Computed values

ZB InP, point defect Na<sub>In</sub>, q = -2, defect density 1×10²⁰ cm⁻³, without phonon-carrier scattering
functional: HSE06 (partly with r²SCAN force constants) + T-matrix and Boltzmann transport
remark: the same calculation in r2SCAN missed its lab check on dopants that give free carriers
κ<sub>lat</sub> at 300 K with the defects modeled as pure mass disorder: 38.5 W/(m K)

methylated amorphous SiO2 (a model of SiOCH), with 2.8 Si-CH3 and 1.4 OH per nm², carrying the product of O-H* + MoOCl4 → O-MoOCl3* + HCl, reaction MoOCl3* + H2 → MoHCl3(OH)*, 1.45 nm² cell, gas at 10 Pa
functional: transition-state theory on ωB97M-V//r²SCAN+rVV10
remark: not checked against measurements; one patch of a glass that a learned potential made; the reference surface relaxed to a lower form; the slab may have a lower form; with estimated vibrations
decadic logarithm of the rate coefficient in s⁻¹ for reaction out of the adsorbed state at 250 °C: -11.6

O diffusion along the Σ5 (210)[001] symmetric tilt grain boundary in bcc Mo
functional: PBEsol
remark: the same calculation in r2SCAN missed its lab check
energy of substitutional O above the most favourable O configuration there: 0.46 eV
ΔE(O_i) relative to the most stable O state there: 0.00 eV

bare (110) face of tungsten, Si2Cl6 adsorbed, 1.13 nm² periodic slab model
functional: transition-state theory on rev-vdW-DF2//r²SCAN+rVV10
remark: this method missed its lab check on desorption; a lower, reacted state exists
activation energy for molecular desorption from the Arrhenius equation at 250 °C: 0.56 eV
150 °C rate constant for desorption as the intact molecule, as log10(k/s⁻¹): 10.4
250 °C rate constant for desorption as the intact molecule, as log10(k/s⁻¹): 11.7
350 °C rate constant for desorption as the intact molecule, as log10(k/s⁻¹): 12.5
450 °C rate constant for desorption as the intact molecule, as log10(k/s⁻¹): 13.1

amorphous mixed oxide of indium, gallium and zinc in the atomic proportions 1:3:6, Zn atom (neighbours O at 1.93, 1.98, 2.02 and 2.19 Å; H at 1.80 Å; nearest metal Zn at 2.85 Å; 1.8 Å from the defect) at interstitial H (charge 0; as H on metal; nearest metals Zn at 1.8 Å, Zn at 1.8 Å, Ga at 2.4 Å, Ga at 2.7 Å and Zn at 3.0 Å)
functional: HSE06 on r²SCAN geometries
remark: a learned potential made the glass; the structure isn't a minimum in HSE06; this form is never the stable one in HSE06
site-projected s spin magnetisation (PAW sphere): -0.008 electrons
l = 1 projected spin population in the atom's PAW augmentation sphere: -0.002 electrons
spin-up minus spin-down d occupation in the atom's PAW sphere: 0.047 electrons

NiAl(110) (clean surface), N atom (bonded to 2 C and Si) of intact adsorbed SiH3(NiPr2), areal coverage of 1.08 per square nanometer
functional: r²SCAN+rVV10
remark: partly dissociated, with a bond stretched by over 18%
shortest N-C bond distance: 1.48 Å
N-C bond length (max): 1.49 Å
bond length d(N-Si): 1.75 Å
height h above the top non-H atom of the adsorbate-free slab: 2.9 Å

tetragonal CuAl<sub>2</sub> in No. 140, O atoms dispersed at random in the lattice interstices, c = 2.9/100 per lattice site, no phonons, direction-averaged
functional: PBEsol + Kubo-Greenwood
remark: not checked against measurements
residual (zero-temperature) resistivity: 21.6 micro-ohm cm
ratio of residual resistivity ρ<sub>0</sub> to defect content: 7.6 μΩ cm per % of sites

β-Si<sub>3</sub>N<sub>4</sub>, point defect Zr<sub>Si</sub>, net magnetization 0 μB (q = 0), 1 μB (q = -1)
functional: HSE06 + one-dimensional multiphonon theory
remark: such values missed their lab check badly, and real capture can be far faster
σ<sub>n</sub> (direct multiphonon, 300 K, q = 0): 4.2e-15 cm²
σ<sub>n</sub> (direct multiphonon, 150 K, q = 0): 4.7e-15 cm²
σ<sub>n</sub> (direct multiphonon, 450 K, q = 0): 4.5e-15 cm²
electron capture coefficient C<sub>n</sub> at 300 K by direct multiphonon capture, initial charge state 0: 5.8e-08 cm³/s
E<sub>a</sub> of the electron capture cross section around 300 K, defect initially in charge state 0: 0.00 eV

attack of two HF molecules in water that cleaves the Si–Ge bond of SiH<sub>2</sub>(GeH<sub>3</sub>)-GeH<sub>3</sub> (a molecular model of SiGe), 1 M pre-complexed etchant, +3 explicit H2O, direct reaction, no adduct formed
functional: ωB97M-V/C-PCM//B3LYP-D4
remark: this method missed its lab check
G(reactant complex) − G(separated reactants) at 25 °C: 43.9 kJ/mol
Gibbs free energy of the transition state (Si–F formation, Si–Ge cleavage, 5 H transfers) relative to the separated reactants at 25 °C: 121.9 kJ/mol
relative Gibbs energy of the post-reaction complex (25 °C, separated reactants as zero): -25.7 kJ/mol

hydroxylated monoclinic ZrO2(-111), with 4.5 bridging OH per nm², bis(ethylcyclopentadienyl)ruthenium adsorbed on a full inhibitor layer of acetylacetone (enol) (bound by Hacac + OH* → C5H7O2* + H2O; 3.0 per nm²), less one molecule per cell,, 1.33 nm² cell, gas at 10 Pa
functional: transition-state theory on optB88-vdW//r²SCAN+rVV10
remark: not checked against measurements; the reference layer relaxed to a lower form; with estimated vibrations
log10 θ<sub>eq</sub> of the intact molecule at 250 °C, neglecting reactions: -4.3

polar o-ZrO<sub>2</sub> with 3.12% of the cations replaced by Ba and 1.56% of the O sites left vacant as compensation, biaxially strained (+3%) (111) film, single Zr<sub>31</sub>BaO<sub>63</sub> SQS, coherent polarization reversal by exchange of the polar and nonpolar spacer layers
functional: r2SCAN
remark: not checked against measurements
polarization switching barrier: 21.0 meV per formula unit
energy of the polarization-reversed state with respect to the starting state, for a fixed dopant arrangement: 12.1 meV per formula unit
ferroelectric polarization P<sub>s</sub> along c, half of the total reversal 2P_s: 35.9 μC/cm2

gas-phase reaction GaCl2(OiPr) → GaCl2(OH) + propene
functional: transition-state theory on CCSD(T)//PBE0-D3(BJ)
remark: not checked against measurements
log10 k∞ (s⁻¹) at 200 °C: -13.7
log10 k∞ (s⁻¹) at 300 °C: -8.9
log10 k∞ (s⁻¹) at 400 °C: -5.5

otherwise clean Si(001)-2×1 with rebonded SB steps, reaction CH3* + H* → CH4(g) (recombinative desorption) at the two atoms of the upper terrace's last dimer (Si-CH3 and Ge-H), 4.73 nm² cell
functional: r²SCAN+rVV10
remark: a structure isn't fully relaxed; other bonds change too; the steps were kept buckled, though a level form with spins is lower in some methods
ΔE<sub>ZPE</sub> of the reaction, with the products at infinite separation: 0.01 eV

gaseous Ni(EtCp)H, name: (ethylcyclopentadienyl)hydridonickel
functional: B2GP-PLYP-D3(BJ)//ωB97X-D3(BJ)
remark: not checked against measurements; spin-contaminated
IP_ad: 7.69 eV

cubic RuAl in No. 221, point defect Li<sub>Ru</sub>, element-rich limits at μ<sub>i</sub> = μ<sub>i</sub>(pure element) or where a vacancy formation energy reaches zero, other compounds neglected
functional: r2SCAN
remark: not checked against measurements
Li impurity formation energy in the Ru-rich limit, referenced to bulk Li: 0.55 eV
Li impurity formation energy in the Al-rich limit, referenced to bulk Li: -0.87 eV

third intermediate in the aqueous cleavage of the Si-N bond of Si(NH2)3-N(SiH3)2 (a cluster model of silicon nitride) by HF with H3PO4, 3 further explicit waters, etchant at 1 mol/L, its parts already together, associative path; at this point: adduct
functional: B3LYP-D4/C-PCM
Si–N distance to the leaving group: 1.808 Å